First-principles data

Within r2SCAN+U, GaTiO₃ (P1, no. 1) is found to have a density of 5.36 g/cm³.